At the HSE06@PBE level, neutral Va_O (site 6 of 7) in rhombohedral Mg₂Zn₅O₇ (R3m, No. 160) (42-atom simulation cell) shows a calculated widest DOS gap near the Fermi level E_F of 1.770 eV and a calculated HOMO-LUMO energy gap ΔE_HL of 1.770 eV.